Simulation summary

Q: What does r2SCAN give for monoclinic KBa5BiZn3Ge5O21 in #4?
A: The formation energy per atom is -2.17 eV atom⁻¹.

Q: What does r²SCAN+rVV10 give for tetragonal Na7InCl8 in #123?
A: The cell volume per atom is 23.2 A^3/atom.